| Formula | Symmetry | Method | Result |
|---|---|---|---|
| BiIn2Se4I | Pnma | r2SCAN+rVV10 | Bi-projected mean phonon frequency 76 cm⁻¹; In-projected mean phonon frequency 115 cm⁻¹; Se-projected mean phonon frequency 136 cm⁻¹; I-projected mean phonon frequency 76 cm⁻¹ |
| SrZnF4 | I41/a | r²SCAN | Sr-projected mean phonon frequency 150 cm⁻¹; Zn-projected mean phonon frequency 184 cm⁻¹; F-projected mean phonon frequency 265 cm⁻¹ |
| Ca4BiSbO | I4mm | r2SCAN+rVV10 | Ca-projected mean phonon frequency 175 cm⁻¹; Bi-projected mean phonon frequency 76 cm⁻¹; Sb-projected mean phonon frequency 103 cm⁻¹; O-projected mean phonon frequency 307 cm⁻¹ |
| Mn3VO8 | Cmc21 | r2SCAN+U | Mn-projected mean phonon frequency 333 cm⁻¹; V-projected mean phonon frequency 295 cm⁻¹; O-projected mean phonon frequency 480 cm⁻¹ |